Computed values

tetragonal FrLiZnS₂ (I-4m2, no. 119) was studied in r2SCAN shifted to the HSE06 gap, where its n⊥c (λ = 589 nm) equals 2.20 and its refractive index n in the crystallographic c direction at λ = 589 nm equals 2.14.